First-principles data

According to rev-vdW-DF2, the elementary step CH2C(C)C(CH2)CH2* + O* → CH2C(C)C(CH)CH2* + OH* on Ru(10-15) (remark: this method missed its lab check) has an activation energy relative to the separately adsorbed reactants of 1.70 eV. According to optB88-vdW//rev-vdW-DF2, the Langmuir–Hinshelwood step NH3* + Cl* → NH2* + HCl* on the (110) surface of Mo precovered with 8.9 Cl per nm² (1.12 nm² cell) (remark: the same calculation in rev-vdW-DF2 missed its lab check on clean surfaces' barriers; the layer rearranges into a higher form than its reference, and a lower one may exist; the barrier may be too high, as the path starts above the reactants' lowest state) has an activation energy relative to the separately adsorbed reactants of 1.17 eV.